DD-PBE0 on HSE06 geometries run on α-quartz silica, Cu interstitial (Cu_i), charge 0, spin 1/2, about C2 symmetry, nucleus: Cu with 2 O at 2.15 to 2.16 Å and 1 Si at 2.33 Å, part of the defect and with the most spin (remark: transition-metal guests' couplings missed their lab check; this charge is never the stable one; the orbital term is left out, and may be large) finished: ⁶³Cu anisotropic HFCC T with A∥ = A_iso + 2T = 31.5 MHz